Calculated properties

Dy$_{2}$Ru$_{2}$Sn [C2/c] by r²SCAN → bulk modulus B 110 GPa